Calculated properties

With r²SCAN+U, we obtain for Ba3Mn2Ta2O12 [Pn-3m] a D_calc of 7.29 g cm⁻³ and a decomposition energy (negative if stable) of 114 meV/atom.
With r²SCAN, we obtain for Cu2MoO6 [P42/mnm] a D_calc of 5.80 g cm⁻³, a decomposition energy (negative if stable) of 132 meV/atom and an atomization energy per atom of 4.53 eV atom⁻¹.
Calculations on Sc3AlO6 [R-3] with r²SCAN yield a D_calc of 3.90 g cm⁻³, a decomposition energy (negative if stable) of -1 meV/atom and an atomization energy per atom of 6.99 eV atom⁻¹.
Calculations on Y3RuSb4 [P63/mmc] with r²SCAN+rVV10 yield a D_calc of 6.66 g cm⁻³, a decomposition energy (negative if stable) of 78 meV/atom, an atomization energy per atom of 4.89 eV atom⁻¹ and a D(E_F) of 0.35 per eV per atom.
With r²SCAN, we obtain for Sr3PtTe4 [P4/nmm] a D_calc of 5.81 g cm⁻³, a decomposition energy (negative if stable) of 122 meV/atom, an atomization energy per atom of 4.02 eV atom⁻¹ and a D(E_F) of 0.18 per eV per atom.
Calculations on Zn2Ga3MoO8 [P2221] with r²SCAN yield a D_calc of 6.31 g cm⁻³ and an atomization energy per atom of 4.78 eV atom⁻¹.
Calculations on GaGeBi2 [R3m] with r²SCAN+rVV10 yield a D_calc of 7.61 g cm⁻³, an atomization energy per atom of 2.95 eV atom⁻¹ and a D(E_F) of 0.27 per eV per atom.
With r²SCAN+U, we obtain for NiAu2ZrO4 [P-1] a D_calc of 9.44 g cm⁻³ and a decomposition energy (negative if stable) of 99 meV/atom.
Calculations on HfO(NO3)2 [P21/m] (no spin) with r²SCAN+rVV10 yield a D_calc of 3.75 g cm⁻³ and an atomization energy per atom of 4.87 eV atom⁻¹.
With r²SCAN+U, we obtain for YMnO2(BO3) [Pnna] a D_calc of 4.52 g cm⁻³ and a decomposition energy (negative if stable) of 41 meV/atom.
Calculations on ZnSi3P2 [I-4m2] with LAK yield a D_calc of 2.95 g cm⁻³ and a decomposition energy (negative if stable) of 58 meV/atom.
Calculations on MgTi4Mn2 [I4/mmm] with r²SCAN yield a D_calc of 4.50 g cm⁻³, a decomposition energy (negative if stable) of 73 meV/atom, an atomization energy per atom of 3.84 eV atom⁻¹ and a D(E_F) of 0.75 per eV per atom.